Simulation summary

## a-InGaZnO$_4$ (cooling rate 270 K/ps), Ga atom (bonded to 4 O; 3.25 Å from the defect) at an O vacancy (charge +2; the missing O was bonded to 2 In and 1 Zn; nearest metals Zn at 2.0 Å, In at 2.0 Å, In at 2.6 Å, Ga at 3.1 Å and Ga at 3.2 Å)
HSE06 on r²SCAN geometries results
remark: such values missed their lab check; a learned potential made the glass
quadrupole coupling C_Q of ⁷¹Ga: 22.4 MHz

## gas-phase dissociative electron attachment e⁻ + SiMe2(NEt2) → SiMe2⁻ + NEt2
ωB97M-V//ωB97X-D3(BJ) results
remark: not checked against measurements
thermochemical threshold energy at 0 K: 2.41 eV